1. Mo$_5$Cu$_4$O$_{17}$(100) slab [P$\bar{1}$], terminated by a half-occupied layer of O over O, a half-occupied layer of O and O, from the bulk band edges: HSE06 hybrid DFT ionization potential 6.4 eV
2. tripotassium hydrogen diselenate (K$_3$HSe$_2$O$_8$) [C2/c], (001) slab, terminated by a half-occupied layer of K over K and 2 O, from the bulk band edges: HSE06 hybrid DFT ionization potential 7.1 eV
3. half-Heusler PtDySb(100) slab, terminated by Pt over DySb, from the bulk band edges: r2SCAN meta-GGA (remark: 4f levels left out) ionization potential 4.2 eV
4. Mo$_3$WSe$_8$(0001) slab [P$\bar{6}$m2], terminated by Se over Mo, Se, Se, Mo, Se, Se and Mo, from the bulk band edges: HSE06 hybrid DFT ionization potential 5.3 eV